Simulation summary

According to r2SCAN+rVV10, the reaction HI(g) → I(surface) + 1/2 H2(g) on I adsorbed on clean RuAl(110), coverage 4.0 nm⁻² (lateral cell area of 1.00 nm²) (remark: this method missed its lab check; r2SCAN+rVV10's magnetism here may be an artefact) has a ΔEr averaged over coverage from 0 to this value of -2.32 eV.
According to LDA on r2SCAN geometries, the (111) CTB in cubic carbon (C) in #227 (hole concentration 2×10²⁰ cm⁻³) (remark: not checked against measurements) has a planar fault energy of 107 mJ/m².
At the DD-RSH-CAM level, the Ti_i defect in monoclinic tetraboron carbide (B4C) in #8 (remark: a lower state may be missing; less sure for a partly filled d or f shell; a charge may not be stable; this method missed its lab check) shows a (3+/4+) charge transition level above the VBM of 0.12 eV and a (3+/4+) charge transition level below the CBM of 3.89 eV.
According to transition-state theory on HSE06-D3(BJ)//r2SCAN+rVV10, the reaction O-H* + HfCp2Me2 → O-Hf(C5H5)Me2* + CpH (HfCp2Me2 = bis(cyclopentadienyl)dimethylhafnium) at a full inhibitor layer of acetic acid (bound by AcOH + OH* → C2H3O2* + H2O; 6.7 per nm²), less one molecule per cell, on amorphous HfO2 surface with an OH density of 6.7 nm⁻² (in-plane cell area 1.19 nm², pressure of the gas 10 Pa) (remark: not checked against measurements; a surface atom is drawn up, over an unknown barrier; from a constrained structure, not a true saddle; one patch of a glass that a learned potential made; with estimated vibrations) has a log10 of the net rate per site in s⁻¹ at 150 °C, for this reaction in the absence of competing ones of -27.1, a log10 of the net rate per site in s⁻¹ at 250 °C, for this reaction in the absence of competing ones of -22.4 and a log10 of the net rate per site in s⁻¹ at 350 °C, for this reaction in the absence of competing ones of -19.2.
According to ωB97M-V//ωB97X-D3(BJ), gaseous RuS2 (name: ruthenium disulfide) (remark: a ground state's spin is unsure) has a weight of S-centered 3p orbitals in the vertical-ionization hole orbital of 49 %, a weight of Ru-centered 4d orbitals in the vertical-ionization hole orbital of 36 %, a weight of Ru-centered 5s orbitals in the vertical-ionization hole orbital of 12 % and a root-mean-square radius of the orbital emptied on vertical ionisation of 1.9 Å.
According to DFT-r2SCAN, interstitial O in non-crystalline Ga2O3 (charge -1, with O bonded to Ga at 1.84 Å, Ga at 1.94 Å) (remark: a learned potential made the glass) has a Bader charge of that O of -0.89 e.
According to DFT-r2SCAN, Sb on N's site in β-Si3N4 in P63/m (on the N site with 3 Si neighbours at a mean 1.74 Å, net spin 1 μB at charge +1 and 0 μB at charge 0) (remark: it has rearranged away from the named sites; one charge is never the lowest (negative U); such values missed their lab check) has a reorganization energy in charge state +1, from the optimized geometry of charge state 0 of 1.03 eV, a S (q = +1, from the q = 0 geometry) of 21, a ħω_eff, charge state q = +1, along the +1/0 configuration coordinate of 43 meV, a reorganization energy in charge state 0, from the optimized geometry of charge state +1 of 1.23 eV, a S (q = 0, from the q = +1 geometry) of 25 and a ħω_eff, charge state q = 0, along the +1/0 configuration coordinate of 44 meV.
At the DFT (LDA) level, cubic rocksalt (B1) Al0.83Sc0.17N with 33.3% gallium substitution on the cation sublattice (zero stress, one Al24Ga16Sc8N48 special quasirandom structure (SQS)) shows a lattice parameter a of 4.152 Å.
At the PBE0-D3(BJ)//ωB97X-D3(BJ) level, the gas-phase dissociation ZnEtI → ZnEt + I (remark: not checked against measurements) shows a bond strength (BDE, 0 K) of 3.42 eV.
At the r2SCAN+rVV10 level, the removal of one surface atom as Cu(g) on initially clean Cu(110) after adsorption of 22.3 O atoms per nm² (lateral cell area of 0.72 nm²) (remark: not checked against measurements; a rebuilt layer, which a real surface needn't reach; an upper bound; r2SCAN+rVV10's magnetism here may be an artefact) shows a ΔE_rem (minimum over sites found, any ligands supplied by the surface) of 4.75 eV.
According to r2SCAN-D4//PBE0-D3(BJ), the gas-phase reaction TaHCl4 → TaHCl3 + Cl has an enthalpy of bond dissociation at 298 K of 398.5 kJ mol⁻¹.
At the RPBE level, a Si dangling bond (backed by three Si, a centre of the Pb family) near the interface of Si(001) surface covered with Si2N2O (0.8 Å into the Si from interface 1, total charge 0, reaction: Si• + HF → Si-F + H) (remark: one path at one site in one model; the released atom ends up bonded, not free; an end point may not be fully relaxed; the path dips below its start; not checked against measurements) shows an energy of the initial state with respect to the neutral dangling bond plus free HF of 0.79 eV.
At the ωB97M-V/SMD//B3LYP-D4 level, the aqueous cleavage of the Si-Si bond of SiH3-SiH3 (a cluster model of silicon) by water (helped by F⁻) (3 extra explicit H2O, [etchant] = 1 M, direct route, no adduct) (remark: this method missed its lab check; no saddle was found, so a constrained structure stands in for it) shows a free energy of the first transition state (Si–O bond formation, Si–Si bond breaking and hydrogen transfer) with respect to the isolated reactants at 25 °C of 102.3 kJ mol⁻¹.
At the DFT-r2SCAN level, an O atom (bonded to 3 Ga and 1 Zn; to 1 Ga and 3 Zn without the defect; 2.38 Å from the defect) at an O vacancy holding one H (charge -1; as H on metal; the missing O was bonded to 2 Ga and 1 Zn; nearest metals Ga at 1.7 Å, Zn at 1.8 Å, Ga at 2.5 Å, Zn at 3.1 Å and Zn at 3.3 Å) in amorphous Ga-Zn mixed oxide with a molar Ga-to-Zn ratio of 1:5 (remark: such values missed their lab check; a learned potential made the glass; metals trap two of the electrons, and in HSE06 such forms are almost never as stable as charge +1) shows a ¹⁷O quadrupole coupling constant (C_Q) of 2.63 MHz and an EFG asymmetry parameter η of 0.74.
At the PBEsol on HSE06 geometries level, the v_Si–Mg_Si center in 4H-carborundum (4H polytype, charge +1, spin 3/2, on the quasi-cubic site of Si and the quasi-cubic site of Si, about C1 symmetry, nucleus: Si with 4 C at 1.86 to 1.88 Å, 1.86 Å from the atom with the most spin) (remark: a state with opposed spins is lower; the ground state is unsure; the isotropic part lacks core polarization) shows an isotropic hyperfine interaction with the ²⁹Si nucleus of 7.56 MHz and an anisotropic ²⁹Si hyperfine constant b (A∥ = a + 2b) of 0.37 MHz.
At the r2SCAN+rVV10 level, a surface Al atom (bonded to 3 O, and to O of the adsorbate; 0.3 Å above the adsorbate-free surface's top heavy atom) beside intact adsorbed EtCOOH on bare (0001) surface of α-Al2O3 (surface coverage 0.73 nm⁻²) (remark: at best metastable, as a reacted form is lower) shows a smallest bond length d(Al–O) of 1.71 Å, a longest Al-O bond distance of 1.72 Å and an Al–O(ads) bond length of 1.87 Å.
At the LAK on r2SCAN geometries level, an O atom (bonded to 2 Ga and 1 Zn; 3.12 Å from the defect) at an O vacancy (charge 0; the missing O was bonded to 1 In, 1 Ga and 1 Zn; nearest metals Zn at 1.5 Å, Ga at 1.6 Å, In at 2.5 Å, Ga at 3.1 Å and Ga at 3.1 Å) in amorphous In-Ga-Zn-O (In:Ga:Zn = 1:3:2) (remark: such values missed their lab check; a learned potential made the glass) shows a ¹⁷O quadrupole coupling constant (C_Q) of 4.48 MHz.
At the DFT-r2SCAN level, polar orthorhombic (Pca2_1) ZrO2, Si on 6.25% of cation sites, dopants filling adjacent cation planes in turn, planes normal to the polar phase's c axis (no applied stress or strain, modeled with a Zr30Si2O64 cell) (remark: not checked against measurements) shows an isotropic aggregate bulk modulus, (KV + KR)/2 of 173 GPa and an arithmetic mean of the Voigt and Reuss shear moduli of 81 GPa.
According to r2SCAN ΔSCF on r2SCAN+rVV10 geometries, a Hf atom (in Cl3Hf; bonded to 3 Cl, and to 3 Al of the surface) of the adsorbed product of the step HfCl4 → HfCl3* + Cl* on clean Al(111) (surface coverage 0.91 nm⁻²) (remark: its lab check passed, but had no case like this; its calibration, in a metal, may not carry over; the product may have lower forms; less sure for a transition metal in a compound) has a Hf 4f7/2 core-level binding energy relative to EF (calibrated against one experimental peak) of 15.87 eV.
At the ωB97M(2)//PBE0-D3(BJ) level, the gas-phase reaction Rh(EtCp)(C2H4)2 + H2 → RhH(C2H4)2 + EtCpH (remark: not checked against measurements; the saddle lies below the separated products; oxidative addition wasn't searched) shows a single-step enthalpy of the transition state relative to separated reactants at 298 K of 186.4 kJ mol⁻¹.
At the DFT-PBEsol level, chemical (antisite) disorder in orthorhombic nickel monosilicide (NiSi) in #62 (degree of long-range order η = 0.75, 1 for perfect order, 0 for a random alloy) (remark: the lattice partly rebuilt itself on relaxing; a cell changed shape, which a film might not allow; not fully relaxed) shows a typical nearest-neighbour Ni–Ni separation of 2.50 Å, a typical dNN(Ni→Si) of 2.26 Å and a typical nearest-neighbour Si–Si separation of 2.58 Å.
At the PBEsol on HSE06 geometries level, a vacancy of Ge in zinc-blende SiGe in F-43m (an ordered alloy, charge -1, spin 1/2, about Cs symmetry, nucleus: Si with 4 Ge at 2.40 to 2.43 Å, 4.14 Å from the atom with the most spin) (remark: a lower, rearranged state exists; the state is in doubt; the ground state is unsure; the isotropic part lacks core polarization) shows an isotropic hyperfine interaction with the ²⁹Si nucleus of -21.1 MHz and an anisotropic ²⁹Si hyperfine constant b (A∥ = a + 2b) of -4.08 MHz.
According to CCSD(T)//ωB97X-D3(BJ), the gas-phase dissociation Si(nBu)Cl2 → SiCl2 + nBu (remark: not checked against measurements) has a bond strength (BDE, 0 K) of 1.91 eV.
According to DFT-HSE06, polar orthorhombic (Pca21) HfO2 with Gd on 12.5% of the cation sites and Nb on 12.5% of the cation sites (zero stress, one Hf24Gd4Nb4O64 special quasirandom structure (SQS)) (remark: not checked against measurements) has an isotropic aggregate bulk modulus, (KV + KR)/2 of 161 GPa and an arithmetic mean of the Voigt and Reuss shear moduli of 96 GPa.